Sr2Bi2O2Te3 in C2/m by HSE06+SOC => intrinsic carrier concentration at 600 K 1.8e+16 cm^-3, intrinsic carrier concentration at 900 K 6.5e+17 cm^-3
Sr$_{3}$Ge$_{2}$N$_{2}$ in P2$_{1}$/m by r²SCAN+SOC (remark: The undoped crystal's own electrons and holes change the coefficient by 10 μV/K or more up to 10²¹ per cm³ at 300 K, up to 10²¹ at 600 K and up to 10²¹ at 900 K, and the second set's often at heavier doping and lower temperature too. Those values, of which some even have their sign reversed, hang on the overlap, and on giving electrons and holes the same relaxation time. r2SCAN can close a real gap. HSE06 gives these bands no gap) => undoped Seebeck coefficient α at 300 K (scattering rate ∝ DOS) -7 μV/K, undoped Seebeck coefficient α at 600 K (scattering rate ∝ DOS) -14 μV/K, undoped Seebeck coefficient α at 900 K (scattering rate ∝ DOS) -21 μV/K
AgGeF$_{5}$ in C2/c, holes in the valence band by r²SCAN+SOC (remark: The holes are so heavy that they may hop rather than move in bands, which the calculation assumes) => maximum power factor divided by relaxation time at 300 K 3.1 ×10¹⁰ W/(m K² s), maximum power factor divided by relaxation time at 600 K 2.4 ×10¹⁰ W/(m K² s), maximum power factor divided by relaxation time at 900 K 1.9 ×10¹⁰ W/(m K² s)
ZnCrTi(PO4)3 in R3c by r²SCAN+U and HSE06 => stiffness matrix element C$_{11}$ 261 GPa, stiffness matrix element C$_{12}$ 120 GPa, stiffness matrix element C$_{13}$ 96.3 GPa, stiffness matrix element C$_{33}$ 220 GPa, stiffness matrix element C$_{44}$ 53.2 GPa, stiffness matrix element C$_{14}$ -4.3 GPa
CoRh$_{2}$TiO$_{6}$ in R3 by r²SCAN+U and HSE06 (remark: signs depend on the cell's orientation) => piezoelectric coefficient d$_{11}$ 2.7 pC/N, piezoelectric coefficient d$_{14}$ 2.8 pC/N, piezoelectric coefficient d$_{15}$ -11.8 pC/N, piezoelectric coefficient d$_{22}$ 1.4 pC/N, piezoelectric coefficient d$_{31}$ -2.5 pC/N, piezoelectric coefficient d$_{33}$ 2.2 pC/N
ordered GaAs$_{0.75}$P$_{0.25}$ in P$\bar{4}$3m by DFT-r2SCAN => specific heat capacity at 300 K 0.344 J/g·K
CuSeO4 in Pnma, at 300 K by DFT-r2SCAN => wavenumber below which vibrational modes carry 50% of the heat current 60 cm^-1, wavenumber below which vibrational modes carry 90% of the heat current 203 cm^-1
Ca$_{3}$Al$_{3}$N$_{5}$ in P$\bar{1}$, at 300 K by DFT-r2SCAN => median mean free path of heat-carrying phonons 52 nm, v$_{median}$ of heat-carrying phonons 4.5 km s⁻¹, median τ$_{ph}$ (heat carriers) 9.7 ps
InAlSe$_{3}$ in Cmc2$_{1}$ by DFT-r2SCAN => NLO coefficient d$_{powder}$ 11.5 pm/V, largest second-harmonic generation d coefficient for all-parallel polarisations 16.4 pm/V, Miller's delta 0.061 pm/V
RuSiP$_{3}$O$_{11}$ in R$\bar{3}$c by r²SCAN and HSE06 => wavenumber ν̃ of the most intense IR line 1130 cm^-1, highest infrared intensity among the vibrational modes 3795 km/mol, total infrared intensity 15084 km/mol, maximum polar-mode LO frequency ω$_{LO}$ 1328 cm^-1
Li2VSiO5 in P4/nmm by r²SCAN+U and HSE06 => wavenumber ν̃ of the most intense IR line 895 cm^-1, highest infrared intensity among the vibrational modes 2553 km/mol, total infrared intensity 6759 km/mol, maximum polar-mode LO frequency ω$_{LO}$ 1064 cm^-1
GaMoO$_{4}$ in I4$_{1}$md, at 300 K by r²SCAN+U => lattice thermal conductivity κ$_{L}$ in the a direction 12 W m⁻¹ K⁻¹, κ$_{lat}$ (b axis) 12 W m⁻¹ K⁻¹, κ$_{L}$ along c 12 W m⁻¹ K⁻¹
BaYCo4O7 in Cmc21 by r²SCAN+U => Co–O nearest-neighbor distance 1.85 Å, Y–O nearest-neighbor distance 2.22 Å, Ba–O nearest-neighbor distance 2.79 Å
LaBiO$_{3}$ in Pnma, CB electrons by HSE06+SOC => absolute Seebeck coefficient S(T = 600 K) at doping level N = 1e+18 cm⁻³ -765 μV/K, absolute Seebeck coefficient S(T = 600 K) at doping level N = 1e+19 cm⁻³ -567 μV/K, absolute Seebeck coefficient S(T = 600 K) at doping level N = 1e+20 cm⁻³ -369 μV/K, absolute Seebeck coefficient S(T = 600 K) at doping level N = 1e+21 cm⁻³ -171 μV/K
Sr$_{4}$Sn$_{4}$O$_{11}$ in P1, holes in the valence band by r²SCAN+SOC => absolute Seebeck coefficient S(T = 600 K) at doping level N = 1e+18 cm⁻³ 611 μV/K, absolute Seebeck coefficient S(T = 600 K) at doping level N = 1e+19 cm⁻³ 413 μV/K, absolute Seebeck coefficient S(T = 600 K) at doping level N = 1e+20 cm⁻³ 217 μV/K, absolute Seebeck coefficient S(T = 600 K) at doping level N = 1e+21 cm⁻³ 51 μV/K
CaGeS$_{2}$ in Pmc2$_{1}$, at 600 K by DFT-r2SCAN => median mean free path of heat-carrying phonons 3.9 nm, v$_{median}$ of heat-carrying phonons 2.5 km s⁻¹, median τ$_{ph}$ (heat carriers) 1.6 ps